First-principles data

| crystal | space group | method | result |
|---|---|---|---|
| Y$_5$Sb$_2$P | Pnma, No. 62 | r2SCAN+rVV10 | 4d orbital population per Y atom (occupied states) 2.2; E$_F$-referenced center of mass of the occupied Y 4d partial DOS -1.99 eV; 5s orbital population per Sb atom (occupied states) 1.5; E$_F$-referenced center of mass of the occupied Sb 5s partial DOS -9.91 eV; 5p orbital population per Sb atom (occupied states) 3.8; E$_F$-referenced center of mass of the occupied Sb 5p partial DOS -3.14 eV |
| BeRhKH$_6$ | P312, No. 149 | r²SCAN | conduction-band effective mass parallel to the ab plane 0.64 m₀; electron effective mass along [001] 1.8 m₀ |
| Mn$_7$EuO$_{12}$ | Im$\bar{3}$, No. 204 | r2SCAN+U | Eu 5d partial density of states at the Fermi level per eV per Eu atom 0.012; Eu 4f partial density of states at the Fermi level per eV per Eu atom 4.39; Mn 3d partial density of states at the Fermi level per eV per Mn atom 0.19; O 2p partial density of states at the Fermi level per eV per O atom 0.10 |
| WVNbTa | F$\bar{4}$3m, No. 216 | r²SCAN | 5d orbital population per Ta atom (occupied states) 4.0; E$_F$-referenced center of mass of the occupied Ta 5d partial DOS -2.11 eV; 4d orbital population per Nb atom (occupied states) 4.3; E$_F$-referenced center of mass of the occupied Nb 4d partial DOS -2.16 eV; 3d orbital population per V atom (occupied states) 3.8; E$_F$-referenced center of mass of the occupied V 3d partial DOS -1.57 eV |
| SnRh$_8$Sb$_2$ | Immm, No. 71 | r²SCAN | Rh 4d partial density of states at the Fermi level per eV per Rh atom 0.63; Sn 5s partial density of states at the Fermi level per eV per Sn atom 0.038; Sn 5p partial density of states at the Fermi level per eV per Sn atom 0.14; Sb 5s partial density of states at the Fermi level per eV per Sb atom 0.016; Sb 5p partial density of states at the Fermi level per eV per Sb atom 0.21 |
| TlI$_3$ | Pnma, No. 62 | r2SCAN+rVV10 shifted to the HSE06 gap | static refractive index n(0) 2.69; electronic part of the relative permittivity (ε$_{el}$) 7.26; n at 589 nm 3.21; birefringence Δn at long wavelengths 0.933; birefringence at 589 nm 1.607; direct-transition absorption onset at α = 1 × 10⁴ cm⁻¹ 2.32 eV |
| AgPdBa$_2$ | P2$_1$/m, No. 11 | r²SCAN | interband part of Im ε(ω) at a photon energy of 3 eV 8.7; interband part of Im ε(ω) at a photon energy of 5 eV 2.5 |
| Nb$_3$TeS | P2$_1$/m, No. 11 | r²SCAN | real permittivity ε′ at 633 nm 8.8; imaginary relative permittivity (2nk) at 633 nm 20 |
| Ir$_2$Rh$_2$CoCa$_2$B$_4$ | Fmmm, No. 69 | r²SCAN | product of resistivity and electron mean free path along the least favourable axis 28.7 ×10⁻¹⁶ Ω m² |
| PbRb$_3$Cl$_5$ | Pnma, No. 62 | r2SCAN shifted to the HSE06 gap + spin-orbit coupling | direct-transition absorption onset at α = 1 × 10⁴ cm⁻¹ 4.66 eV; calculated offset of the absorption onset above the band gap 0.01 eV; direct-transition absorption onset at α = 10 × 10⁴ cm⁻¹ 4.67 eV; direct absorption coefficient at 589 nm 0.00 per μm; theoretical maximum power conversion efficiency of a 0.5 μm thick solar cell from direct absorption 0.0 % |
| Na2BeSi2O6 | Fdd2 | r²SCAN | average atomic basin volume of sodium from Bader analysis 8.4 Å³; average atomic basin volume of beryllium from Bader analysis 1.4 Å³; average atomic basin volume of silicon from Bader analysis 2.8 Å³; average atomic basin volume of oxygen from Bader analysis 17.1 Å³ |
| U$_3$AgCs$_2$S$_8$ | Cm, No. 8 | r2SCAN+rVV10 | calculated band gap of the insulating spin channel 1.92 eV |